Calculated properties

[DFT (r2SCAN)] amorphous InGaZnO4 (cooled at 3 K/ps), O atom (bonded to 1 Ga and 2 Zn; 2.87 Å from the defect) at interstitial H (charge -1; as a hydroxyl; nearest metals Ga at 2.4 Å, Zn at 2.5 Å, Zn at 2.9 Å, Zn at 2.9 Å and Ga at 3.1 Å) (remark: such values missed their lab check; a learned potential made the glass; metals trap two of the electrons, and in HSE06 such forms are almost never as stable as charge +1): ¹⁷O NMR quadrupolar coupling parameter C_Q = 5.19 MHz, ηQ = 0.28
[PBEsol on HSE06 geometries] quartz (SiO2) (P3_221, trigonal), platinum-for-silicon substitution, charge +1, spin 1/2, about C2 symmetry, nucleus: O with 2 Si at 1.60 to 1.61 Å, 4.27 Å from the atom with the most spin, mean of 2 alike (remark: the ground state is unsure): isotropic part of the ¹⁷O hyperfine tensor = -3.58 MHz, axial component of the ¹⁷O hyperfine tensor, (A∥ − A_iso)/2 = -3.65 MHz, e²qQ/h for ¹⁷O = -4.72 MHz, net unpaired spin inside the atomic Voronoi polyhedron = 0.021 electrons